Crystal  Space group  System  Theory  Result
rhombohedral Y₅C  R3̄m, #166  +2.4% uniaxial strain along [1-100], other dimensions held  MACE-MPA-0 (machine-learned potential)  strain energy per atom 5.150 meV/atom; uniaxial stress σ (positive in tension) 2.421 GPa
tetragonal MgHg₂ZnTe₄  P4̄m2, #115  -0.5% uniaxial strain along [001]  CHGNet 0.3.0 (machine-learned potential)  strain energy per atom 0.015 meV/atom; uniaxial stress σ (positive in tension) -0.031 GPa
orthorhombic VNiSi  Pnma, #62  +1.5% shear strain between [001] and [100]  PET-OMAD-S (machine-learned potential)  strain energy per atom 0.815 meV/atom; τ 1.466 GPa
hexagonal Ga₄TeSe₃  P6₃mc, #186  +1.5% uniaxial strain along [1-100]  PET-OMAD-S+D3(BJ) (machine-learned potential)  strain energy per atom 1.304 meV/atom; uniaxial stress σ (positive in tension) 1.145 GPa